Simulation summary

Formula	Space group	Case	Functional	Result
Ca2Mg(CO3)3	P212121, orthorhombic	-	r2SCAN	bulk modulus 62 GPa
KMn2FeO6	P-31m, trigonal	temperature: 300	Boltzmann equation in r2SCAN+U	mean fractional phonon linewidth ⟨Γ/ω⟩ at T = 300 K from r²SCAN+U 2.0 %; proportion of κ_lat due to intermode phonon tunnelling at 300 K (Boltzmann transport, r²SCAN+U) 4.02 %